amorphous Al2O3 with 7.2 OH/nm², reaction O-H* + Mo(NMe2)4 → O-Mo(NMe2)3* + HNMe2 (Mo(NMe2)4 = tetrakis(dimethylamido)molybdenum) at a full inhibitor layer of aniline (bound by aniline + OH* → C6H6N* + H2O; 4.5 per nm²), less one molecule per cell,, 10 Pa gas pressure, 1.11 nm² cell by transition-state theory on HSE06-D3(BJ)//r2SCAN+rVV10 (remark: not checked against measurements; from a constrained structure, not a true saddle; one patch of a glass that a learned potential made; the slab has a lower form; with estimated vibrations) -> decadic logarithm of the rate coefficient in s⁻¹ for reaction out of the adsorbed state at 250 °C -39.8
amorphous SiO2 with 4.1 OH/nm², reaction O-H* + Mo(PhEt)2 → O-Mo(PhEt)(PhEt·H)* (Mo(PhEt)2 = bis(ethylbenzene)molybdenum) at a full inhibitor layer of bis(dimethylamino)dimethylsilane (bound by SiMe2(NMe2)2 + H* → SiC4H12N* + C2H7N; 2.1 per nm²), 10 Pa gas pressure, 1.45 nm² cell by transition-state theory on HSE06-D3(BJ)//r2SCAN+rVV10 (remark: not checked against measurements; one patch of a glass that a learned potential made; the slab has a lower form; with estimated vibrations) -> decadic logarithm of the rate coefficient in s⁻¹ for reaction out of the adsorbed state at 250 °C -12.6
bare Ru(0001), reaction RuCpEt(CO)2 → Ru(C5H5)Et(CO)* + CO* (RuCpEt(CO)2 = dicarbonyl(cyclopentadienyl)(ethyl)ruthenium) at a full inhibitor layer of butanethiol (bound by BuSH → C4H9S* + ½ H2; 5.7 per nm²), 1.57 nm² cell, gas at 10 Pa by transition-state theory on rev-vdW-DF2//r2SCAN+rVV10 (remark: not checked against measurements; a structure isn't fully relaxed; a surface atom is drawn up, over an unknown barrier; from a constrained structure, not a true saddle; the inhibitors move aside, over an unknown barrier; with estimated vibrations) -> decadic logarithm of the rate coefficient in s⁻¹ for reaction out of the adsorbed state at 250 °C -42.5
a-Si3N4 with 4.3 NH2/nm² and 4.3 NH/nm², reaction [C2H3O2]* + Ru(dmpd)2 → dmpd* + [C2H3O2]Ru(dmpd) (Ru(dmpd)2 = bis(2,4-dimethylpentadienyl)ruthenium) at a full inhibitor layer of acetic acid (bound by AcOH + NH2* → C2H3O2* + NH3; 4.3 per nm²), less one molecule per cell,, 10 Pa gas pressure, 1.16 nm² cell by transition-state theory on HSE06-D3(BJ)//r2SCAN+rVV10 (remark: not checked against measurements; from a constrained structure, not a true saddle; its edge-sharing tetrahedra may be unusually reactive; one patch of a glass that a learned potential made; the slab has a lower form; with estimated vibrations) -> decadic logarithm of the rate coefficient in s⁻¹ for reaction out of the adsorbed state at 250 °C -32.1
amorphous HfO2 with 6.7 OH per nm², reaction HfCl4 → HfCl3* + Cl* at a full inhibitor layer of butanethiol (bound by BuSH + OH* → C4H9S* + H2O; 3.3 per nm²), 1.19 nm² cell, gas at 10 Pa by transition-state theory on HSE06-D3(BJ)//r2SCAN+rVV10 (remark: not checked against measurements; an unconfirmed saddle; one patch of a glass that a learned potential made; with estimated vibrations) -> decadic logarithm of the rate coefficient in s⁻¹ for reaction out of the adsorbed state at 250 °C 5.2
W(110) (clean surface), reaction [C5H14NSi]* + MoCp2H2 → H* + [C5H14NSi]MoH(C5H5)2* (MoCp2H2 = bis(cyclopentadienyl)dihydridomolybdenum) at a full inhibitor layer of (dimethylamino)trimethylsilane (bound by SiMe3(NMe2) → SiC5H14N* + ½ H2; 2.0 per nm²), 10 Pa gas pressure, 1.48 nm² cell by transition-state theory on rev-vdW-DF2//r2SCAN+rVV10 (remark: not checked against measurements; a structure isn't fully relaxed; from a constrained structure, not a true saddle; with estimated vibrations) -> decadic logarithm of the rate coefficient in s⁻¹ for reaction out of the adsorbed state at 250 °C -27.6
hydroxylated m-ZrO2(-111) with 4.5 bridging OH/nm², reaction [C2H5O]* + Ru(EtCp)2 → EtCp* + [C2H5O]Ru(EtCp) (Ru(EtCp)2 = bis(ethylcyclopentadienyl)ruthenium) at a full inhibitor layer of ethanol (bound by EtOH + OH* → C2H5O* + H2O; 4.5 per nm²), less one molecule per cell,, 10 Pa gas pressure, 1.33 nm² cell by transition-state theory on optB88-vdW//r2SCAN+rVV10 (remark: not checked against measurements; a higher saddle may lie on the way; from a constrained structure, not a true saddle; the constraint may raise the top; with estimated vibrations) -> decadic logarithm of the rate coefficient in s⁻¹ for reaction out of the adsorbed state at 250 °C -23.5
bare Cu(111), reaction RuO4 → RuO4* (between the inhibitors) at a full inhibitor layer of trichloro(propyl)silane (bound by Si(nPr)Cl3 → SiC3H7Cl2* + Cl*; 2.0 per nm²), 1.48 nm² cell, gas at 10 Pa by transition-state theory on optB88-vdW//r2SCAN+rVV10 (remark: not checked against measurements; from a constrained structure, not a true saddle; the inhibitors move aside, over an unknown barrier; the top may be a constrained point on the way into the layer; with estimated vibrations) -> decadic logarithm of the rate coefficient in s⁻¹ for reaction out of the adsorbed state at 250 °C 9.0